Calculated properties

DFT (r2SCAN) run on clinopyroxene ZnSiO3 in C2/c, (100) surface, ending in half a plane of Zn over 2 O, from the bulk band edges finished: ionization energy = 6.50 eV
hybrid DFT (HSE06) run on Ba2ZnSbP (10-1) in P21/m, monoclinic, top layer Sb, then Ba, from the bulk band edges finished: ionization energy = 3.31 eV
DFT (r2SCAN) run on Bi3AuO6 (110) in P2/m, monoclinic, top layer O, then O and O, from the bulk band edges finished: ionization energy = 5.57 eV
hybrid DFT (HSE06) run on C4H8Cl2NpO3 (001) in C2/c, monoclinic, top layer HCl, then H, from the bulk band edges finished: ionization energy = 8.49 eV
hybrid DFT (HSE06) run on Na3AlH6 in P21/c, (010) surface, ending in H over H, from the bulk band edges finished: ionization energy = 5.69 eV
r²SCAN+rVV10 run on chromium antimony triselenide (100) in Pnma, orthorhombic, top layer Sb, then Se, Se, Cr and 2 Se, from the bulk band edges finished: ionization energy = 3.98 eV
DFT (r2SCAN) run on Li2U3O7(PO4)2 (001) in I41/amd, tetragonal, top layer UO2, then 2 O, from the bulk band edges finished: ionization energy = 6.97 eV
r²SCAN+rVV10 run on Cu2Al2Te3S (11-1) in C2, monoclinic, top layer CuAlTeS, then Cu, from the bulk band edges finished: ionization energy = 5.14 eV